Computed values

- hexagonal BaCuAs (P-6m2, No. 187): PET-MAD-S 1.6 (machine-learned potential) mean atomic volume 25.2 Å^3/atom
- cubic ZrPtNi4 (F-43m, No. 216): PBEsol mean atomic volume 12.5 Å^3/atom
- monoclinic W2MoS6 (Cm, No. 8): rev-vdW-DF2 mean atomic volume 17.9 Å^3/atom
- CuI2Cl (P21/m): SevenNet-l3i5 (machine-learned potential) mean atomic volume 32.6 Å^3/atom
- tetragonal PtGaSi (P4/nmm, No. 129): r2SCAN mean atomic volume 16.6 Å^3/atom
- monoclinic ZnInPS (Cm, No. 8): PBEsol mean atomic volume 22.6 Å^3/atom
- hexagonal TaNiCu (P-6m2, No. 187): r2SCAN mean atomic volume 13.2 Å^3/atom
- monoclinic Pt2S3Se (Cm, No. 8): HSE06+D3 mean atomic volume 19.1 Å^3/atom